DFT (r2SCAN) run on ordered Ga0.75Al0.25P (space group P-43m, No. 215), carbon interstitial defect (C_{i}), ordered alloy finished: net atomic charge of C from Bader analysis, defect charge state +2 = -2.03 e, net atomic charge of C from Bader analysis, defect charge state +1 = -1.77 e, net atomic charge of C from Bader analysis, defect charge state 0 = -1.88 e, net atomic charge of C from Bader analysis, defect charge state -1 = -1.83 e
DFT (r2SCAN) run on MgZn7Se8 (space group F-43m), interstitial C, an ordered alloy finished: net atomic charge of C from Bader analysis, defect charge state +2 = -0.62 e, net atomic charge of C from Bader analysis, defect charge state +1 = -0.74 e, net atomic charge of C from Bader analysis, defect charge state 0 = -0.84 e, net atomic charge of C from Bader analysis, defect charge state -1 = -0.92 e
DFT (r2SCAN) run on α-NbO2 (space group I41/a, No. 88), carbon interstitial defect (C_{i}) (remark: this charge state isn't settled) finished: net atomic charge of C from Bader analysis, defect charge state +6 = -0.51 e, net atomic charge of C from Bader analysis, defect charge state +4 = -0.59 e, net atomic charge of C from Bader analysis, defect charge state +2 = -0.48 e, net atomic charge of C from Bader analysis, defect charge state 0 = -1.27 e